Formula	Symmetry	System	Functional	Remark	Formation energy [eV/atom]	experiment
HfTa3C2	P-3m1, trigonal	-	MACE-MPA-0 (machine-learned potential)	-	-0.63	-
Be2SnPbPAs3	P1	-	r²SCAN	-	-0.19	-
Mo4Se3Te5	Pm, monoclinic	-	DFT-LDA	doubtful: it includes the strain energy of another functional's geometry	-0.39	-
FrSnBr3	Pm-3m, cubic	-	PET-MAD-S 1.6+D3(BJ) (machine-learned potential)	-	-1.52	-
K2LiInAs2	Cmce, orthorhombic	-	GGA-PBEsol	-	-0.57	-
Pb4Cd2TeSSe4	C2, monoclinic	-	PET-OMAD-S (machine-learned potential)	-	-0.47	-
Sn4PtS8Se2	P3m1	-	rVV10	-	-0.45	-
Ti2W2C3	C2/m, monoclinic	-	SOGGA	doubtful: it includes the strain energy of another functional's geometry	-0.59	-
Mg2In9Ga	P4/mmm, tetragonal	-	PET-OMAD-S (machine-learned potential)	-	-0.03	-
Cu4Hg2Si2Te5S3	P1	-	GGA-PBEsol	-	-0.17	-
Sc3Pt2Ag3	P-62m, hexagonal	-	r²SCAN	-	-0.76	-
Nb2MoSi2	P4/mbm, tetragonal	-	r2SCAN-L	doubtful: it includes the strain energy of another functional's geometry	-0.52	-
Ir6SnGe2B6	Fmmm	-	GGA-PBEsol	-	-0.13	-
Mg2Ir2Li3Zn	C222, orthorhombic	-	r²SCAN	-	-0.21	-
ZrAuCu	P-6m2	-	GGA-PBEsol	-	-0.42	-
MgBeSi2As4	I-4, tetragonal	-	optB86b-vdW	doubtful: it includes the strain energy of another functional's geometry	-0.21	-
Sc6AlGaO2	Fmmm	-	HSE	-	-1.46	-
FrAgS	Cmcm, orthorhombic	-	r²SCAN	-	-0.79	-
CdZnS2	P-4m2, tetragonal	-	MS-B86bl	doubtful: it includes the strain energy of another functional's geometry	-0.62	-
Pt4SeS3	Pm-3m	-	SevenNet-l3i5 (machine-learned potential)	-	0.12	-
WMo2CrN4	P3m1, trigonal	-	r2SCAN-L	doubtful: it includes the strain energy of another functional's geometry	-0.46	-
LaIrGe2Si	I4mm, tetragonal	-	SevenNet-0 (machine-learned potential)	-	-0.77	-
Li2SeI6	R-3, rhombohedral	-	MACE-MPA-0+D3(BJ) (machine-learned potential)	-	-0.86	-
CoNi2Se4	C2/m, monoclinic	-	MACE-MPA-0 (machine-learned potential)	-	-0.28	-
Hf4Ni4Si5Ge3	Cm, monoclinic	-	HSE	-	-0.58	-
In4Se3S	-	two-dimensional crystal	vdW-DF-C09	-	-0.47	-
Zr3TiTe8	R-3m, rhombohedral	two-dimensional crystal, 1 layer	r2SCAN+D3(BJ)	-	-0.88	-
AuIn	Cmcm, orthorhombic	-	OFR2	doubtful: it includes the strain energy of another functional's geometry	-0.27	AuIn (phase not stated): formation enthalpy -10.8 kcal/mol (298.15 K)
Na9TaV2Te12	P3m1, trigonal	-	PET-MAD-S 1.6 (machine-learned potential)	-	-0.78	-
Y3Co2Sn3	C2/m, monoclinic	-	GGA-PBEsol	-	-0.57	-
AuZn2Ga	P4/mmm, tetragonal	-	r2SCAN+SOC	-	-0.11	-
CuP4	P2_1/c, monoclinic	-	MACE-MPA-0 (machine-learned potential)	-	-0.07	-